| Formula | Symmetry | System | Functional | Result |
|---|---|---|---|---|
| Ge | Cmcm, orthorhombic | - | PET-OMAD-S (machine-learned potential) | frequency of the lowest Γ-point optical mode (negative values denote imaginary frequencies) 29.34 cm-1 |
| GeSiSn | P3m1, trigonal | under uniaxial strain of +2.4% in the [0001] direction, other dimensions fixed | GGA-PBE | calculated band-gap energy 0.00 eV |